{"formula": "Ba2Cu2BiAs", "sg": "P-6m2", "case": "P-6m2 ordering, 50% unlike pairs", "xc": "r²SCAN", "V/N [Å³ per atom]": 28.0}